{"formula": "CaPd3Ge2", "sg": "C2/m", "xc": "r2SCAN", "E_form [eV per atom]": -0.7}
{"formula": "anapaite (Ca2Fe(PO4)2·4H2O)", "xc": "r2SCAN+U", "E_form [eV per atom]": -2.0}
{"formula": "AgAu(CN)4", "sg": "P2/c", "xc": "r2SCAN", "E_form [eV per atom]": 0.6}
{"formula": "tetragonal Ni6ScB4", "sg": "#121", "xc": "r2SCAN", "E_form [eV per atom]": -0.3}
{"formula": "orthorhombic MoScB2", "sg": "#38", "xc": "r2SCAN", "E_form [eV per atom]": -0.6}
{"formula": "hexagonal Sn2Al3CoY3", "sg": "#189", "xc": "r2SCAN", "E_form [eV per atom]": -0.6}
{"formula": "tetragonal PdMgCeSi2", "sg": "#119", "xc": "r2SCAN", "E_form [eV per atom]": -0.8}
{"formula": "tetragonal PtLaCa2Sr", "sg": "#123", "xc": "r2SCAN", "E_form [eV per atom]": -0.5}
{"formula": "orthorhombic InMnYS3", "sg": "#62", "xc": "r2SCAN", "E_form [eV per atom]": -1.4}
{"formula": "monoclinic RhGeSe4", "sg": "#12", "xc": "r2SCAN+rVV10", "E_form [eV per atom]": -0.4}
{"formula": "rhombohedral In4AgMg2Ca", "sg": "#166", "xc": "r2SCAN", "E_form [eV per atom]": -0.2}
{"formula": "orthorhombic In3RhBa", "sg": "#62", "xc": "r2SCAN", "E_form [eV per atom]": -0.5}
{"formula": "hexagonal Pd5Ir", "sg": "#187", "xc": "r2SCAN", "E_form [eV per atom]": 0.1}
{"formula": "orthorhombic Mo6WTa5", "sg": "#71", "xc": "r2SCAN", "E_form [eV per atom]": -0.2}
{"formula": "tetragonal Zn3Pd12Ni", "sg": "#123", "xc": "r2SCAN", "E_form [eV per atom]": -0.2}
{"formula": "BaPt6Ga4", "sg": "P-6m2", "xc": "r2SCAN", "E_form [eV per atom]": -0.7}
{"formula": "cubic IrRuScSi", "sg": "#216", "xc": "r2SCAN", "E_form [eV per atom]": -0.9}
{"formula": "tetragonal GeSi2P4", "sg": "#111", "xc": "r2SCAN", "E_form [eV per atom]": -0.1}
{"formula": "triclinic Ag2Rb3HP4O14", "sg": "#2", "xc": "r2SCAN", "E_form [eV per atom]": -2.0}
{"formula": "monoclinic InAuP2", "sg": "#12", "xc": "r2SCAN", "E_form [eV per atom]": -0.2}
{"formula": "Ba6Y3Cu6Co3O22", "sg": "P2/m", "xc": "r2SCAN+U", "E_form [eV per atom]": -2.1}
{"formula": "triclinic V2Ti2O7", "sg": "#1", "xc": "r2SCAN+U", "E_form [eV per atom]": -2.9}
{"formula": "monoclinic CrPO4F", "sg": "#15", "xc": "r2SCAN+U", "E_form [eV per atom]": -2.3}
{"formula": "Rb2RuBr2F4", "sg": "P-1", "xc": "r2SCAN", "E_form [eV per atom]": -2.1}